1. AsIn₃NP [#156]: PET-MAD-S 1.6 (machine-learned potential) shear modulus (Hill average) 30.60 GPa, Young's modulus (Hill average) 80.80 GPa, elastic constant C11 118.7 GPa, elastic constant C12 51.54 GPa, elastic constant C13 46.66 GPa, elastic constant C33 148.8 GPa
2. Cs₆I₄O [#167]: PBE shear modulus (Hill average) 4.81 GPa, Young's modulus (Hill average) 12.00 GPa, elastic constant C11 13.18 GPa, elastic constant C12 4.66 GPa, elastic constant C13 4.40 GPa
3. TiCoSi4 [Amm2]: PET-OMat-S (machine-learned potential) shear modulus (Hill average) 44.38 GPa, Young's modulus (Hill average) 119.5 GPa
4. KNaO₆Ta₂ [#123]: PBEsol shear modulus (Hill average) 120.2 GPa, Young's modulus (Hill average) 301.6 GPa, elastic constant C11 461.0 GPa, elastic constant C12 77.92 GPa, elastic constant C13 75.12 GPa